DFT results

- amorphous Al2O3 with 7.2 OH per nm², reaction O-[C3H9Si]* + Mo(NMe2)4 → O-Mo(NMe2)3* + [C3H9Si]NMe2 (Mo(NMe2)4 = tetrakis(dimethylamido)molybdenum) at a full inhibitor layer of (dimethylamino)trimethylsilane (bound by SiMe3(NMe2) + H* → SiC3H9* + C2H7N; 2.7 per nm²), less one molecule per cell,, 1.11 nm² cell: r2SCAN+rVV10 (remark: an unconfirmed saddle; one patch of a glass that a learned potential made; the slab has a lower form) Bader charge on the reacting O atom in the transition state -1.63 e, Bader charge on the reacting Si atom in the transition state 2.86 e, Bader charge on the reacting Mo atom in the transition state 1.90 e, Bader charge on the reacting N atom in the transition state -1.22 e
- amorphous oxide of In and Ga in the atomic ratio 1:1, O atom (bonded to 2 In and 1 Ga; to 3 In and 1 Ga without the defect; 3.62 Å from the defect) at interstitial H (charge +1; as a hydroxyl; nearest metals Ga at 2.4 Å, In at 2.7 Å, In at 2.8 Å, Ga at 3.1 Å and Ga at 3.3 Å): HSE06 on r2SCAN geometries (remark: such values missed their lab check; a learned potential made the glass) oxygen-17 quadrupolar coupling C_Q 5.12 MHz
- 3C-SiC (F-43m), Si self-interstitial (Si_i), 3C polytype, charge +1, spin 1/2, about Cs symmetry, nucleus: Si with 3 C at 1.77 to 1.98 Å and 4 Si at 2.14 to 2.39 Å, part of the defect, 2.14 Å from the atom with the most spin: r2SCAN on HSE06 geometries (remark: this charge is never the stable one; the state is in doubt; the isotropic part lacks core polarization) ²⁹Si isotropic hyperfine coupling constant -19.0 MHz, axial component b of the ²⁹Si hyperfine tensor (A∥ = a + 2b) -3.99 MHz
- Si(110), with one H on each top Si atom, reaction Si-H* + aniline → Si-NHPh* + H2, 1.25 nm² cell: HSE06-D3(BJ)//r2SCAN+rVV10 (remark: not checked against measurements) ΔE_r for forming the adsorbed products from the non-interacting reactants -0.49 eV, reaction energy including product desorption, relative to the separated reactants -0.41 eV, desorption energy of the gaseous by-product 0.08 eV
- amorphous oxide of In and Ga in the atomic ratio 1:5, Ga atom (neighbours O at 1.93, 1.94, 1.97, 1.97 and 1.98 Å; nearest metal Ga at 2.84 Å; 2.22 Å from the defect) at interstitial H (charge 0; as unbonded H; nearest metals Ga at 2.2 Å, Ga at 2.9 Å, Ga at 3.0 Å, Ga at 3.1 Å and Ga at 3.1 Å): LAK on r2SCAN geometries (remark: a learned potential made the glass; this form is never the stable one in HSE06) atomic s spin population ρ_s in the PAW sphere -0.006 electrons, p spin population ρ_p inside the atom's PAW sphere 0.001 electrons, d-projected spin population within the atomic PAW sphere 0.011 electrons
- HfO2 (P42/nmc), interstitial Mo, with the pure elements as reservoirs: rev-vdW-DF2 with HSE06 band edges (remark: a lower state may be missing; not checked against measurements) E_form (E_F at midgap) 3.28 eV, ground-state defect charge for E_F − E_V = E_g/2 2 e
- clean (110) surface of tungsten, reaction MoCp2H2 → MoH(C5H5)2* + H* (MoCp2H2 = bis(cyclopentadienyl)dihydridomolybdenum) at a full inhibitor layer of acetylacetone (enol) (bound by Hacac → C5H7O2* + ½ H2; 2.7 per nm²), less one molecule per cell,, 10 Pa gas pressure, 1.48 nm² cell: transition-state theory on r2SCAN+rVV10 (remark: not checked against measurements; an unconfirmed saddle; assumes that the H is carried off; with estimated vibrations) log10 of the net rate per site in s⁻¹ at 150 °C, ignoring competing reactions 4.2, log10 of the net rate per site in s⁻¹ at 250 °C, ignoring competing reactions 4.2, log10 of the net rate per site in s⁻¹ at 350 °C, ignoring competing reactions 4.1
- abstraction reaction NiCl2 + SiH3 → NiCl + SiH3Cl in the gas phase: PW6B95-D3(BJ)//ωB97X-D3(BJ) (remark: the same calculation in ωB97M-V missed its lab check on transition metals' reaction enthalpies) 298 K reaction enthalpy -103.3 kJ mol⁻¹
- bare Ta(110), ordered monolayer of the thiol C12H26S (R-SH → RS* + ½ H2, R = dodecyl), 3.72 molecules per nm², 2 per cell: r2SCAN+rVV10 on rev-vdW-DF2 geometries (remark: not checked against measurements) monolayer formation energy per molecule from the uncoated substrate and the vapor (negative values favorable) -4.05 eV, WF of the uncoated surface 5.01 eV
- SiH4 adsorbed on hydroxylated rutile SnO2(110), with 4.7 terminal OH and 4.7 bridging OH per nm², coverage 0.78 × 10¹⁴ cm⁻², molecular state: r2SCAN+rVV10 (remark: not checked against measurements; depends on the slab's thickness) adsorption energy E_ads (negative = exothermic) -0.25 eV
- H2O/2OH defect from one additional water molecule in amorphous In-Ga-Zn-O (cation composition 3:2:1), at a site beside a void where it rests at charge 0 as two hydroxyls, with O bonded to Ga at 1.85 Å, In at 2.07 Å, and O bonded to Ga at 1.98 Å, In at 2.22 Å, In at 2.53 Å: r2SCAN meta-GGA (remark: a learned potential made the glass; not checked against measurements, and a related check on crystals missed; one site in one model) dissociation energy ΔE_diss (intact molecule → two hydroxyls) -0.53 eV
- reaction MoCp(CO)(NO)* → MoCp(CO)* + NO* on Mo(110): harmonic transition-state theory on rev-vdW-DF2 (remark: this method missed its lab check on barriers; an earlier saddle may be higher) log10 k_f(200 °C) in s⁻¹ 3.5, log10 k_f(300 °C) in s⁻¹ 5.2, log10 k_f(400 °C) in s⁻¹ 6.4
- InGaZnO4 in the amorphous phase, O atom (bonded to 3 In and 1 Ga; 2.89 Å from the defect) at interstitial H (charge -1; as a hydroxyl; nearest metals Zn at 2.5 Å, Ga at 2.6 Å, Ga at 2.6 Å, Zn at 2.7 Å and In at 3.0 Å): r2SCAN meta-GGA (remark: not checked against measurements; a learned potential made the glass; it may ionize in a larger cell; metals trap two of the electrons, and in HSE06 such forms are almost never as stable as charge +1; includes a lasting rearrangement of the glass; without the cell's charged background, about 0.2 eV higher per unit of positive charge; with the core hole its sign may differ) initial-state O 1s core-level binding energy shift relative to the O average in the defect-free film -0.14 eV, ΔE_B(O 1s, initial state) with respect to the same site in the defect-free cell 0.04 eV
- V_O defect in the interface region of SiO2 on Si(110), z = 5.5 Å into a-SiO2 (z = 0 at interface 2), bonding neighbors: 2 Si: HSE06 hybrid DFT (remark: one site in one model) total spin moment in charge state +2 0.00 μ_B, minimum Si–Si distance across the vacancy (q = +2) 5.02 Å
- gas-phase dissociative ionization e⁻ + ZrCl3(NEtMe) → ZrCl3⁺ + NEtMe + 2 e⁻: r2SCAN-D4//ωB97X-D3(BJ) (remark: not checked against measurements) thermochemical threshold at 0 K 11.47 eV
- Hf-substituted perovskite SrTiO3 (1 Hf on Ti sites per 4 formula units), (001) film, -3% epitaxial strain, P4 structure: r2SCAN+rVV10 (remark: not checked against measurements; for one orientation of the dopants) effective coordination number (ECN) of hafnium 5.9, Δr_max(Hf) from the ideal site 0.04 Å, average distance from Ti to its bonded neighbors 1.926 Å, shortest Ti bond length 1.846 Å, effective coordination number (ECN) of titanium 5.6, Δr_max(Ti) from the ideal site 0.17 Å